First-principles data

indium(III) bromide (InBr3) (space group R-3), In self-interstitial / r²SCAN+rVV10 with HSE06 band edges (remark: further charges may be stable) / E(+3/+2) - E_VBM: 1.74 eV / E_CBM - E(+3/+2): 2.06 eV / E(+2/+1) - E_VBM: 1.84 eV / E_CBM - E(+2/+1): 1.97 eV / E(+1/-1) - E_VBM: 3.19 eV / E_CBM - E(+1/-1): 0.61 eV
hafnon (hafnium silicate), F–La defect pair (F(O)–La(Hf)) / PBE0 / E(+1/0) - E_VBM: 0.64 eV
boron (B) (space group Pnnm), substitutional Si impurity, Wyckoff position 4g (0.33, 0.98, 0) / r²SCAN with HSE06 band edges (remark: further charges may be stable) / E(+1/0) - E_VBM: 2.17 eV / E_CBM - E(+1/0): 0.04 eV
K3ErSi3O8(OH)2 (space group Pnma), H vacancy defect / r²SCAN with HSE06 band edges (remark: further charges may be stable; 4f levels left out) / E(0/-1) - E_VBM: 1.94 eV / E_CBM - E(0/-1): 4.59 eV